Computed values

[hybrid DFT (HSE06)] Hg3Zn3S4Se2 in P3m1, -1.5% uniaxial strain along [11-20]: theoretical E_gap = 0.68 eV
[v2-sregTM] Ti2Se3Te in P-6m2: theoretical E_gap = 0.00 eV
[hybrid DFT (HSE06)] monoclinic ordered Hf0.5Zr0.5Mo2O8 in Pm, +1.6% biaxial strain parallel to (001): theoretical E_gap = 4.70 eV
[WC] hexagonal InCu2AgPd2 in P-6m2, at 12 gigapascals: theoretical E_gap = 0.00 eV
[hybrid DFT (HSE06)] Hf6RuTeSe in P-6: theoretical E_gap = 0.00 eV
[GW (G0W0 from HSE06)] sulvanite Cu3NbS4 in P-43m: theoretical E_gap = 2.90 eV
[DFT (r2SCAN)] tetragonal PtYPO in P4/nmm, lattice fixed to that of LaPtPO: theoretical E_gap = 0.00 eV
[DFT (r2SCAN)] InAl5N6 in P3m1, -3% biaxial strain in the (0001) plane, other dimensions held: theoretical E_gap = 1.68 eV
[DFT-PBEsol] D022 Pt3V, -1.5% biaxial strain parallel to (100): theoretical E_gap = 0.00 eV
[hybrid DFT (HSE06)] rhombohedral ordered Mg0.2Hg0.8Se0.4Te0.6 in R3m, lattice fixed to that of MgCd4Se2Te3: theoretical E_gap = 0.00 eV
[HSEsol] RbNaZnS2 in C2/c: theoretical E_gap = 3.28 eV
[hybrid DFT (HSE06)] rhombohedral Ga4HgAs4Se in R3m: theoretical E_gap = 0.98 eV
[hybrid DFT (HSE06)] Ga2Al2As3Sb in R3m: theoretical E_gap = 0.74 eV
[hybrid DFT (HSE06)] tetragonal AlB4N5 in I-4, +3% [001] uniaxial strain: theoretical E_gap = 5.06 eV
[CAM-B3LYP] monoclinic SO2 in P21: theoretical E_gap = 7.78 eV
[hybrid DFT (HSE06)] tetragonal PbTlBr3 in I4/mcm: theoretical E_gap = 2.68 eV
[DFT-PBEsol] tetragonal AlIr3 in I4/mcm, -1% biaxial strain parallel to (001): theoretical E_gap = 0.00 eV
[DD-r2SCANH] rhombohedral BaAs2O4 in R-3m: theoretical E_gap = 3.88 eV
[DFT (r2SCAN)] ZrRu3N4 in Cmmm, at 12 GPa: theoretical E_gap = 0.00 eV
[AM05] NpP in P63/mmc: theoretical E_gap = 0.00 eV
[hybrid DFT (HSE06)] monoclinic ordered In0.2Ga0.8As in Cm: theoretical E_gap = 1.06 eV; vs lab value: In0.2Ga0.8As (alloy, F-43m): band gap = 1.13 eV (film, 300 K, direct; epitaxial single crystal on (100) GaAs, n = 1e17-1e18 cm-3, electroreflectance)
[r2SCAN0] Sn2Ge2SeTe3 in Pm, -1.6% uniaxial strain along [010]: theoretical E_gap = 1.47 eV
[rev-vdW-DF2] trigonal Ti2V3Se7Te3 in P3m1, lattice fixed to that of Hf3Ti2Se7Te3: theoretical E_gap = 0.00 eV
[hybrid DFT (HSE06)] tetragonal Al5Ir2Ti in I4/mmm: theoretical E_gap = 0.00 eV